alpha-Al2O3 (space group R-3c) by HSE06 (on a learned potential's structures, which DFT didn't relax again where its forces were small, with any size correction from that potential's own relaxations, and in HSE06's lattice) → lowest barrier to long-range interstitial Cu migration with the HSE06 hybrid functional 1.87 eV